dielectric-dependent range-separated hybrid r2SCAN run on Ta-on-W substitutional defect in suspended monolayer 2H-WSe2 subjected to 4% equibiaxial tension (remark: a charge is only barely stable) finished: most stable charge with Fermi level in mid gap = -1 e, highest stable charge = 1 e, lowest stable charge = -1 e